Calculated properties

We ran PBEsol on HSE06 geometries on the H–Ca complex (H_i–Ca_Al) in AlN (aluminum nitride) (charge +1, spin 1/2, about C1 symmetry) and found that its sum of Al atomic spin populations is 0.02 electrons, its sum of Ca atomic spin populations is 0.05 electrons, its sum of H atomic spin populations is 0.00 electrons and its sum of N atomic spin populations is 0.94 electrons. We ran r2SCAN on HSE06 geometries on the Si–Ca complex (Si_Al–Ca_Al) in sapphire (Al2O3) (charge +1, spin 1/2, about C1 symmetry) and found that its sum of Al atomic spin populations is -0.01 electrons, its sum of Ca atomic spin populations is 0.01 electrons, its sum of O atomic spin populations is 1.00 electrons and its sum of Si atomic spin populations is 0.00 electrons.